Simulation summary

We ran DFT (r2SCAN) on a complex of sulfur incorporated on the nitrogen sublattice and sulfur incorporated on the nitrogen sublattice (S_N–S_N) in cubic BN (lowest-energy configuration for each charge state) (remark: not checked against measurements) and found that its minimum principal component of the elastic dipole tensor for q = 0 (positive = expansive) is 47.2 eV, its middle principal value of the elastic dipole tensor P_ij at q = 0 (positive = expands the crystal) is 54.7 eV and its elastic dipole tensor, max. principal value (q = 0, > 0 for expansion) is 57.8 eV.

We ran hybrid DFT (HSE06) on a complex of fluorine incorporated on the nitrogen sublattice and arsenic incorporated on the nitrogen sublattice (F_N–As_N) in GaN (total spin moment of 1 μB in the +1 charge state and 0 μB in the 0 charge state) (remark: one charge is never the lowest (negative U)) and found that its mass-weighted lattice relaxation ΔQ between the +1 and 0 charge states is 3.15 amu^½ Å and its largest atom displacement on changing charge state, +1/0 is 0.30 Å.

We ran r2SCAN+rVV10 on the reaction CBr4(g) → CBr3* + Br* (dissociative adsorption; CBr3 goes to the Al adatom and Br to the N rest atom) at an adatom and the nearest rest atom (bare Al and bare N) on AlN(000-1)-(2×2)-Al_ad, clean surface (in-plane supercell area 1.00 nm²) and found that its zero-point vibrational energy (ZPVE) correction to the reaction energy of the product relative to the separated reactants is 0.01 eV.

When Zr interstitial in a-Ta4N (relaxation started from the biggest holes in the network, averaged over sites) is calculated with DFT (r2SCAN) (remark: a learned potential made the glass), the Q_B(Zr) at the TS of the lowest-E_a hop is 1.00 e, the Bader volume of Zr at the transition state of the easiest hop is 15.2 Å³, the Zr magnetic moment at the saddle point of the easiest hop is 0 μ_B and the distance between Zr and the closest neighboring atom at the saddle point of the lowest-barrier jump is 2.31 Å.

When a surface O atom (bonded to Cu, and to C of the adsorbate; 1.3 Å above the adsorbate-free surface's top heavy atom) beside reacted 1,3-dimethylimidazol-2-ylidene (turned into C5H8N2O (with O from the slab, with no bond to the surface)) on Cu2O(111) (clean surface) (adsorbed at an areal density of 0.81/nm²) is calculated with PBEsol ΔSCF on r2SCAN+rVV10 geometries (remark: its lab check passed, but had no case like this; another termination may be more stable; the surface is metastable, as it has a lower form; includes a rearrangement of the slab; other products may be lower), the O 1s BE (vs. E_vac of the adsorbate-free surface, one-point calibration to experiment) is 537.42 eV and the O 1s chemical shift referenced to the substrate's own O 1s line is 1.41 eV.

When a complex of nitrogen incorporated on the oxygen sublattice and lithium incorporated on the gallium sublattice (N_O–Li_Ga) in monoclinic Ga2O3 (charge +1, spin 1, on the Ga site with 4 O at a mean 1.84 Å and the O site with 3 Ga at a mean 1.91 Å, about C1 symmetry, nucleus: Ga with 4 O at 1.80 to 1.99 Å, 2.74 Å from the atom with the most spin) is calculated with PBEsol on HSE06 geometries (remark: the isotropic part lacks core polarization), the ⁶⁹Ga isotropic hyperfine coupling is 85.0 MHz and the Ga-69 dipolar hyperfine constant A_dip (A∥ = A_iso + 2A_dip) is 8.16 MHz.

We ran r2SCAN on HSE06 geometries on a complex of a missing oxygen atom and niobium incorporated on the hafnium sublattice (v_O–Nb_Hf) in monoclinic HfO2 (P21/c) (charge +2, spin 1/2, on the O site with 3 Hf at a mean 2.08 Å, about C1 symmetry, nucleus: Hf with 7 O at 2.04 to 2.27 Å, 3.42 Å from the atom with the most spin) (remark: hardly checked against measurements for such a metal; the isotropic part lacks core polarization) and found that its ¹⁷⁷Hf isotropic hyperfine parameter a_iso is 10.4 MHz and its ¹⁷⁷Hf anisotropic hyperfine parameter b (A∥ = a + 2b) is 0.41 MHz.

We ran r2SCAN-D4/SMD//B3LYP-D4 on the aqueous cleavage of the Mo-O bond of MoO2(OH)-OMoO2OH (a cluster model of MoO3) by OH⁻ (2 further explicit waters, etchant at 1 mol/L, hydrolysis) (remark: this method missed its lab check; includes the metal's uptake of water; the metal may hold too few waters; forms with a further bridge, which can be much lower, were left out) and found that its relative Gibbs energy of the pre-reactive complex (25 °C, separated reactants as zero) is -120.6 kJ mol⁻¹, its free energy barrier to Mo–O bond breaking measured from the isolated reactants at 25 °C is -85.8 kJ mol⁻¹ and its relative Gibbs energy of the post-reaction complex (25 °C, separated reactants as zero) is -99.4 kJ mol⁻¹.

We ran DFT (r2SCAN) on vanadium incorporated on the titanium sublattice in TiSi2 (Fddd) (element-rich limits at μ_i = μ_i(pure element) or where a vacancy formation energy reaches zero, other compounds neglected) (remark: not checked against measurements) and found that its defect formation energy of dissolved V, Ti-rich chemical potentials, bulk V reference is 0.29 eV and its defect formation energy of dissolved V, Si-rich chemical potentials, bulk V reference is -1.30 eV.

When sodium incorporated on the indium sublattice (Na_In) in c-In2O3 (on In bonded to 6 O at 2.19 Å on average, magnetization 1 μB per cell at charge +1 and 0 μB per cell at charge 0) is calculated with HISS (remark: the same atoms are lower as another defect; such values missed their lab check), the Franck–Condon shift d_FC in charge state +1, from the geometry of charge state 0 is 0.82 eV, the electron–phonon coupling strength (Huang–Rhys factor) in charge state +1, from the geometry of charge state 0 is 25, the 1D effective phonon energy ħΩ, charge +1, +1/0 CCD is 27 meV, the Franck–Condon shift d_FC in charge state 0, from the geometry of charge state +1 is 1.39 eV, the electron–phonon coupling strength (Huang–Rhys factor) in charge state 0, from the geometry of charge state +1 is 37 and the 1D effective phonon energy ħΩ, charge 0, +1/0 CCD is 34 meV.

When a complex of lanthanum incorporated on the zirconium sublattice and chlorine incorporated on the oxygen sublattice (La_Zr–Cl_O) in m-ZrO2 (charge -1, spin 1/2, on the O site with 3 Zr at a mean 2.09 Å, about C1 symmetry, nucleus: Cl with 2 Zr at 2.46 to 2.49 Å, 2 O at 2.60 to 2.67 Å and 1 La at 2.78 Å, part of the defect, 2.49 Å from the atom with the most spin) is calculated with PBEsol on HSE06 geometries (remark: the sign means little, as η is near 1), the C_Q(³⁵Cl) is -12.4 MHz.

When a germanium vacancy near the interface of SiO2 with the (001) surface of relaxed Si0.25Ge0.75 (in the Si0.25Ge0.75, 2.1 Å away from interface 2, site bonded to 2 germanium and 2 silicon atoms) is calculated with HISS (remark: one site in one model; the carrier is trapped on other atoms nearby; not converged with the cell's size; the same calculation in HSE06 missed its lab check), the defect effective U parameter centered on charge state 0 is 0.30 eV and the defect effective U parameter centered on charge state -1 is 0.55 eV.

We ran PBEsol on HSE06 geometries on cobalt incorporated on the lanthanum sublattice (Co_La) in hexagonal La2O3 (charge +3, spin 5/2, about Cs symmetry, nucleus: La with 7 O at 2.34 to 2.72 Å, 3.99 Å from the atom with the most spin, mean of 2 alike) (remark: a lower, rearranged state exists; not a gapped ground state in this method) and found that its Voronoi spin population of the atom is 0.008 electrons.

We ran r2SCAN on PBEsol geometries on randomly located boron interstitial defects (B_i) in CuAl2 (I4/mcm) (defect-to-lattice-site ratio 6.2:100) (remark: the interstitials may not be on their most stable site) and found that its N(E_F) is 0.27 states/(eV atom).

When InN (P63mc) with Se on 6.25% of the N sites (2.0×10²¹ cm⁻³) (periodic array of neutral dopants, at the undoped r2SCAN lattice, no spin-orbit coupling) is calculated with DFT (r2SCAN) (remark: not checked against measurements), the carrier group velocity at the Fermi surface divided by that of the pristine host band, corrected for the array's zone folding is 0.99, the spectral weight retained by the unfolded band at E_F is 89 %, the Se character of the band at the Fermi surface is 1.5 % and the band weight on replaced host atom (undoped, at FS) is 3.7 %.

We ran r2SCAN+rVV10 on an adsorbed Ta5 cluster on an α-cristobalite SiO2(101) slab with areal densities of 2.4 nm⁻² for OSi(CH3)3 and 2.4 nm⁻² for OH (lowest-energy isomer identified, without surface reaction) (remark: this method missed its lab check; may include a change of the surface itself; an atom lies within the surface; rests on an intact structure that is metastable against reacting with the surface) and found that its formation energy per atom relative to the bulk metal is 3.38 eV, its cluster binding energy per atom with respect to atoms in vacuum (> 0 if bound) is 4.92 eV and its dissociation energy into adsorbed 3-atom and 2-atom clusters is 6.44 eV.